formula & space group & case & method & remark & result \\
\hline
OH-terminated α-cristobalite SiO₂(101) bearing 4.9 single Si–OH groups per square nanometer & - & O atom (in a molecule with no bond to the surface; bonded to H and P; donating an H bond to O; one of 2 alike) of intact adsorbed BuPO3H2, θ = 0.61 nm⁻² & r²SCAN+rVV10 & - & d(O–H) 0.99 Å; d(O–P) 1.57 Å; H-bond distance between its own H and the accepting O atom 1.65 Å; vertical offset Δz from the highest non-H atom of the pre-adsorption surface 1.7 Å \\
surface reaction of acac ligands with adsorbed NH₃ to adsorbed Hacac and NH₂ on Mo(321) & - & Hacac: acetylacetone (enol), acac: acetylacetonate & rev-vdW-DF2 & this method missed its lab check & barrier height from the separately adsorbed reactants 0.89 eV \\
cyclo-CH₂CH₂CH₂CHCH adsorption structure on CoSi₂(110) with Co/Si surface termination & - & - & detailed balance with unit sticking on optB88-vdW//rev-vdW-DF2 & the same calculation in rev-vdW-DF2 missed its lab check on binding energies & lg(k_des/s⁻¹) at T = 200 °C 2.9; lg(k_des/s⁻¹) at T = 300 °C 5.5; lg(k_des/s⁻¹) at T = 400 °C 7.3 \\
H-terminated Si(111) surface, one H atop each top Si atom, after Br substitution of 0.9 H nm⁻² & - & 1.15 nm² surface cell & RPBE//r²SCAN+rVV10 & r2SCAN+rVV10 missed its lab check on level shifts & change in the vacuum level from the unmodified surface, with potentials aligned deep in the slab 0.19 eV \\
Pca2₁ HfO₂ with 3.12% Nb on cation sites and 1.56% N on anion sites & - & 0 GPa, Hf₃₁NbO₆₃N quasirandom supercell, single configuration & r²SCAN+rVV10 & - & unit-cell volume per cation site 33.06 Å3; mean displacement of the anions along the polar axis from the cubic fluorite positions 0.285 Å \\
CuAu-ordered Ga₀.₅Al₀.₅As & P4̄m2, no. 115 & Be substitutional on Al (Be_Al), ordered alloy, at the chemical-potential limit that minimizes the defect formation energy, μ_Be = -0.1 eV and μ_Al = -0.94 eV referenced to the elements & r²SCAN with HSE06 band edges & not checked against measurements & defect formation energy at the valence band maximum (q = -1) 0.80 eV; E_form (E_F at midgap) -0.12 eV \\
amorphous Si3N4 with 4.3 NH2 and 4.3 NH per nm² & - & reaction N-H* + HfCp(NMe2)3 → N-Hf(C5H5)(NMe2)2* + HNMe2 (HfCp(NMe2)3 = (cyclopentadienyl)tris(dimethylamido)hafnium) at a full inhibitor layer of butylamine (bound by BuNH2 → C4H11N*; 1.7 per nm²), 1.16 nm² cell, gas at 10 Pa & transition-state theory on rev-vdW-DF2//r²SCAN+rVV10 & not checked against measurements; a spectator ligand has slipped on or left its metal; an unconfirmed saddle; its edge-sharing tetrahedra may be unusually reactive; one patch of a glass that a learned potential made; the separated products may be too high; the slab has a lower form; with estimated vibrations & log10 of the site-normalized net reaction rate in s⁻¹ at 150 °C, with competing channels neglected -8.2; log10 of the site-normalized net reaction rate in s⁻¹ at 250 °C, with competing channels neglected -7.6; log10 of the site-normalized net reaction rate in s⁻¹ at 350 °C, with competing channels neglected -7.1 \\
interstitial Cr inside the layer in free-standing monolayer 2H-MoS2 & - & - & r²SCAN+rVV10 & the same atoms are lower as another defect; not checked against measurements & binding energy of the free neutral atom to the sheet (positive if bound) -0.21 eV \\
low-density amorphous InGaZnO₄ (4.75 g/cm³) & - & In atom (bonded to 5 O; 3.41 Å from the defect) at interstitial H (charge -1; as H on metal; nearest metals Ga at 1.6 Å, In at 2.6 Å, Zn at 2.7 Å, In at 3.4 Å and Ga at 3.6 Å) & LAK on r²SCAN geometries & such values missed their lab check, which had only other elements; a learned potential made the glass; usually not the lowest form at this charge & C_Q(¹¹⁵In) 276 MHz \\
TiN & Fm3̄m, no. 225 & O randomly substituted for N, mean over directions with stationary atoms, defect-to-lattice-site ratio 5.8:100, or 12% of the nitrogen positions & r²SCAN + Kubo-Greenwood on PBEsol geometries & not checked against measurements & residual resistivity ρ_0 24.2 uOhm cm; concentration-normalised residual resistivity of the defects 4.2 μΩ cm per % of sites \\
alpha-Al₂O₃ & - & Ga substitutional on Al (Ga_Al), defect charge -2, Ga in a relaxed off-site position, scattering by free carriers excluded, 1e20 defects per cm³ & PBEsol (partly with r²SCAN force constants) + T-matrix and Boltzmann transport & the same calculation in r2SCAN missed its lab check on dopants that give free carriers; the defect's scattering is probably a little low & average rate of phonon scattering by defects at 2 THz from bond-stiffness changes alone 1.4 ns⁻¹; average rate of phonon scattering by defects at 3 THz from bond-stiffness changes alone 7.4 ns⁻¹; average rate of phonon scattering by defects at 4 THz from bond-stiffness changes alone 37 ns⁻¹; average rate of phonon scattering by defects at 6 THz from bond-stiffness changes alone 200 ns⁻¹; average rate of phonon scattering by defects at 8 THz from bond-stiffness changes alone 190 ns⁻¹; average rate of phonon scattering by defects at 12 THz from bond-stiffness changes alone 240 ns⁻¹ \\
gaseous Ti(NEtMe)2 & - & name: bis(ethylmethylamido)titanium & ωB97X-D3(BJ) & - & zero point energy (ZPE) 5.995 eV \\
TaC & Fm3̄m, no. 225 & Al randomly substituted for Ta, Ta-site fraction 6%, overall site fraction 2.9/100 & r²SCAN on PBEsol geometries & - & DOS at E_F 0.26 states/(eV atom) \\
monoclinic HfO₂ & P2₁/c, no. 14 & complex of a missing O atom and a Mg substitutional on Hf (v_O–Mg_Hf), S = 1/2 center of charge -1 and roughly C1 symmetry, on the O site coordinated by 3 Hf at 2.08 Å on average & r²SCAN on HSE06 geometries & - & spin population summed over all Hf atoms 0.61 electrons; spin population summed over all Mg atoms 0.06 electrons; spin population summed over all O atoms 0.32 electrons \\
lone antimony adatom on suspended monolayer 1H-WS₂ with one oxygen dopant replacing an S atom of the upper face & - & as-landed position, atom supplied from below & r²SCAN+rVV10 & this method missed its lab check & atom height above the monolayer mid-plane -4.74 Å \\
clean (110) surface of tungsten & - & C atom (in C8H23HfN4; bonded to 3 H and N; one of 7 alike) of reacted Hf(NMe2)4 (split into C8H23HfN4 (on W) and H (on W)), θ = 0.88 nm⁻² & r²SCAN ΔSCF on r²SCAN+rVV10 geometries & not checked against measurements; other products may be lower & C 1s CLS (reference: C bonded to 3 H and N in gaseous Hf(NMe2)4, adsorbate-free surface WF added) -0.34 eV; initial-state C 1s CLS (ref.: C bonded to 3 H and N in gas-phase TDMAHf, work function Φ of the adsorbate-free surface added) 1.98 eV; final-state (screening) part of the C 1s shift (relative to C bonded to 3 H and N in gaseous Hf(NMe2)4, after adding the adsorbate-free surface's work function) -2.32 eV \\
[SnF₅(H₂O)]- (solvent: water) & - & geometry: octahedral, multiplicity: 1 & B3LYP-D4/C-PCM with no outer waters & - & largest harmonic vibrational wave number ν̃ 3780 1/cm \\
Ru(0001) with one hcp-bound O atom per four top-layer Ru atoms (2×2 periodicity) & - & C atom (bonded to 2 H, N and C; C-N 1.46 Å, C-C 1.51 Å; one of 2 alike) of intact adsorbed NEt3, θ = 0.99 nm⁻² & r²SCAN ΔSCF on r²SCAN+rVV10 geometries & its lab check passed, but had no case like this & C 1s binding energy (referenced to the Fermi level, calibrated to one measured line) 285.36 eV \\
otherwise H-covered 3C-SiC(001)-2×1 & - & band of the bend of SiH bonded to two C and Si (the higher in wavenumber of 2 such; one mode per cell) at the reacting site after the step C2H2(g) → C2H2* (at the two atoms of one dimer (bare Si and bare Si)), cell area 1.5 nm² & DFT (PBEsol) & not checked against measurements; the product may have lower forms; less sure, as it couples to atoms that were held; rough, from few k-points & in-plane infrared intensity I_x + I_y per cell 4.5 km/mol \\
the gas-phase dissociative electron attachment e⁻ + SiBrI2 → SiI2⁻ + Br & - & - & r²SCAN-D4//ωB97X-D3(BJ) & not checked against measurements & minimum energy thermochemically required for the reaction at 0 K 0.65 eV \\
gaseous Ph⁺ & - & cation of: phenyl radical & ωB97M-V//ωB97X-D3(BJ) & - & multiplicity of the electronic ground state 1 \\
gaseous NH2OH & - & name: hydroxylamine & ωB97X-D3(BJ) & - & N–O distance 1.429 Å; O–H bond length 0.962 Å; N–H bond length 1.017 Å \\
bare wurtzite ZnO(10-10) & - & reaction ZnCl2(TMEDA)* + 2 H* (on O) → Zn vacancy holding 2 H + ZnCl2(TMEDA)(g) (TMEDA = tetramethylethylenediamine) at a top Zn atom (originally bonded to 3 O), 1.34 nm² cell & RPBE//r²SCAN+rVV10 & not checked against measurements; a state may be metastable & E_des(etch product) 0.56 eV \\
bare copper(111) & - & reaction [C5H7O2]* + HfCp(NMe2)3 → NMe2* + [C5H7O2]Hf(C5H5)(NMe2)2* (HfCp(NMe2)3 = (cyclopentadienyl)tris(dimethylamido)hafnium) at a full inhibitor layer of acetylacetone (enol) (bound by Hacac → C5H7O2* + ½ H2; 2.7 per nm²), less one molecule per cell,, 1.48 nm² periodic slab, gas held at 10 Pa & transition-state theory on rev-vdW-DF2//r²SCAN+rVV10 & not checked against measurements; a product has no bond to the surface, and might desorb; an unconfirmed saddle; with estimated vibrations & lg(k_rev/s⁻¹), T = 250 °C -2.5 \\
Ru₂Si & Pnma, no. 62 & 0.2 atomic percent excess ruthenium & PBEsol + dilute-defect thermodynamics & the same calculation in r2SCAN missed its lab check on diffusion in compounds; a lower path may exist & apparent c-axis diffusion activation energy at 300 °C, Ru antisite–vacancy complex mechanism, formation plus migration 5.44 eV; apparent c-axis diffusion activation energy at 300 °C, Si antisite–vacancy complex mechanism, formation plus migration 5.46 eV; Q_2V,eff (∥ c, 300 °C), E_f,2V + E_m,2V 5.47 eV; Q_eff (Si interstitial, ∥ c, 300 °C), formation plus migration 4.72 eV \\
gas-phase dissociation IrCp(CNMe) → IrCp + CNMe & - & CNMe: methyl isocyanide & PBE0-D3(BJ)//ωB97X-D3(BJ) & not checked against measurements; a ground state's spin is unsure & bond dissociation energy D_0 3.10 eV \\
isolated neutral O–Pt atom pair & - & state: lowest found, energy reference: free atoms & scalar-relativistic CCSD(T) & not checked against measurements; lacks spin-orbit coupling, which matters here & pair potential V(r) at r = 1.4 Å 0.298 eV; pair potential V(r) at r = 1.5 Å -2.405 eV \\
hydrogenated a-C containing 36 atom % H (C₉₆H₅₄ supercell) & - & one Cl2 molecule, static structure, most stable location in one simulation box, center-to-nearest-atom distance in undisturbed glass: 2.29 Å, shortest contact: Cl···H 2.06 Å & r²SCAN+rVV10 & the glass is a bond-switching model; for the intact gas, which may also react with the glass & harmonic wavenumber ν̃ of the highest-frequency guest mode in a rigid glass matrix 380 1/cm; guest harm. vib. freq. (2nd highest, glass fixed) 260 1/cm; 3rd highest harmonic eigenfrequency of the guest with the glass immobilised 210 1/cm; 4th highest harmonic frequency of the guest (host atoms fixed) 170 1/cm; 5th highest harmonic frequency of the guest (host atoms fixed) 150 1/cm; 6th highest harmonic frequency of the guest (host atoms fixed) 130 1/cm \\
amorphous In-Ga-O with In:Ga = 2:1 & - & O atom (bonded to 2 In and 1 Ga; 3.16 Å from the defect) at an O vacancy holding one H (charge +1; as H on metal; the missing O was bonded to 1 In and 2 Ga; nearest metals Ga at 2.1 Å, Ga at 2.5 Å, In at 3.1 Å, Ga at 3.2 Å and Ga at 3.6 Å) & r2SCAN meta-GGA & not checked against measurements; a learned potential made the glass; without the cell's charged background, about 0.2 eV higher per unit of positive charge; with the core hole its sign may differ & initial-state O 1s core-level binding energy shift relative to the O average in the defect-free film -0.08 eV; O 1s BE shift (initial state only, same atom, defective minus pristine) -0.05 eV \\
bare, unpassivated (101̄0) AlN & - & C atom (bonded to 3 H and Al; one of 2 alike) of intact adsorbed AlMe3, θ = 1.08 nm⁻² & PBEsol ΔSCF on r²SCAN+rVV10 geometries & its lab check passed, but had no case like this; at best metastable, as a reacted form is lower & C 1s binding energy (referenced to the vacuum level of the adsorbate-free surface, calibrated to one measured line) 288.00 eV \\
C on N's site in a stack of monoclinic HfO2(010) between TiN(001) electrodes & - & in the electrode's outer plane at interface 1, at a site bonded to 5 Ti, 9.4×10¹³ per cm² & DFT (PBEsol) & one site in one model & Q_Bader(C) -1.66 e \\
fivefold-coordinated site on GaF₃(011̄2) & - & ligand transfer F* + AlCl(CH3)2 → Cl* + AlF(CH3)2, which hands Cl to a top Ga atom (originally bonded to 5 F), 2.01 nm² surface cell & RPBE//r²SCAN+rVV10 & not checked against measurements & ΔE_ads before reaction (negative if bound) -1.06 eV \\